free-standing wz-GaN(0001) (bulk space group P6_3mc, thickness of 6 cation layers) (2×2 cell, with 1 × (Cl⁻ added on the positive face and H⁺ added on the negative face) per 35 Å² cell) was studied in r²SCAN on r²SCAN+rVV10 geometries (remark: not checked against measurements; unsure, as the film's gap is nearly or fully closed in r2SCAN+rVV10; without spin, though a triplet is lower in r2SCAN+rVV10; includes the effect of the field from its faces' net charge; it may have no barrier to the lower form; only metastable), where its slab energy in excess of the bulk crystal and free HCl at 0 K, divided by the total area of both surfaces equals 1.985 J/m^2, its energy relative to bulk wurtzite (P63mc) and isolated HCl at 0 K equals 362.8 meV per cation and its HCl adsorption energy per pair of charges placed on the faces, relative to the clean slab (negative if exothermic) equals -5.750 eV.
Within PBEsol on r²SCAN+rVV10 geometries, a P-3m1 hexagonal La2O3 (0001) film, free-standing, 4 cation layers (indexed on a 3.9 × 3.9 × 6.1 Å cell, 2×2 cell, with 5 HF taken up on each face per 53 Å² cell) (remark: not checked against measurements; the film left that phase as it relaxed, and what it became depends on the search; the phase may yet survive in DFT) is found to have a slab energy in excess of the bulk crystal and free HF at 0 K, divided by the total area of both surfaces of -1.958 J/m^2, a ΔE vs. bulk hexagonal (P-3m1) plus isolated HF at 0 K of -816.4 meV per cation and a reaction energy per HF taken up by the bare film (negative if exothermic) of -1.836 eV.
Within PBEsol on r²SCAN+rVV10 geometries, an isolated slab with 8 metal-atom layers built from bulk ferroelectric Pca21 Hf0.5Zr0.5O2 in the (101) orientation (polar axis c, Hf and Zr in alternate planes, at -3% biaxial strain, bare) (remark: not checked against measurements; includes the effect of the field from its faces' net charge; it may have no barrier to the lower form; only metastable) is found to have a slab excess energy over the equally strained bulk, divided by the combined area of both faces of 1.890 J/m^2 and an energy with respect to strain-free monoclinic bulk (P21/c) of 635.0 meV per cation.
Within LDA on r²SCAN+rVV10 geometries, a free-standing (001) film of 6 cation layers cut from polar orthorhombic (Pca21) ZrO2 (polar axis c, with 2 NH3 taken up on each face per 27 Å² cell, faces named by its polarization as cut) (remark: not checked against measurements; the film left that phase as it relaxed, and what it became depends on the search) is found to have a slab energy in excess of the bulk crystal and free NH3 at 0 K, divided by the total area of both surfaces of -0.030 J/m^2 and a total energy referenced to the bulk monoclinic (P21/c) crystal and isolated NH3 molecules at T = 0 K of 31.8 meV per cation.
a slab model of the cubic HfO2 (111) surface (Fm-3m, free-standing, 5 cation layers) (with 4 H2O taken up on each face per 44 Å² cell) was studied in r²SCAN+rVV10 (remark: not checked against measurements; the film left that phase as it relaxed, and what it became depends on the search), where its slab energy in excess of the bulk crystal and free H2O at 0 K, divided by the total area of both surfaces equals -0.565 J/m^2 and its total energy referenced to the bulk monoclinic (P21/c) crystal and isolated H2O molecules at T = 0 K equals 48.0 meV per cation.